Q: What does RPBE give for the yttrium adatom on the mixed silicon–yttrium termination of CrB-type YSi(001) (bulk-terminated surface) (remark: the same calculation in r2SCAN missed its lab check on pure metals' adatoms; uses lower magnetic states in which it wasn't relaxed; this ideal face wouldn't be stable in equilibrium)?
A: The Em (∥ [100]) is 1.47 eV, the effective diffusion barrier along [100], formation energy plus migration barrier, stoichiometric crystal at 300 °C is 2.93 eV, the energy barrier to migration at right angles to [100] is 1.60 eV and the effective diffusion barrier across [100], formation energy plus migration barrier, stoichiometric crystal at 300 °C is 3.06 eV.

Task: estimate the PBEsol result for interstitial He (He_i) diffusion in c-Si (path: the lowest for long-range travel, charge 0).
Answer: activation energy for migration 0.69 eV

Q: What does RPBE give for diffusion of the pair of substitutional Al and a vacancy on Ti sites along the Σ5 (310)[001] symmetric tilt grain boundary in rock-salt TiN (remark: not checked against measurements)?
A: The activation energy for migration along [001] is 2.82 eV, the activation energy for migration along [1-30] is 2.46 eV, the minimum migration barrier over directions, relative to the bulk value is -1.02 eV and the migration barrier in the easiest direction minus the bulk's, plus the segregation energy is -1.20 eV.

Q: What does RPBE give for Hf on Si's site paired with one Si vacancy in Hf2Si (I4/mcm) (remark: the same calculation in r2SCAN missed its lab check on diffusion in compounds)?
A: The migration energy along the c axis is 2.31 eV, the Ea of diffusion along [001], formation energy included, stoichiometric material at 300 °C is 7.62 eV and the migration barrier along the c axis relative to the lowest metastable state on the path is 1.59 eV.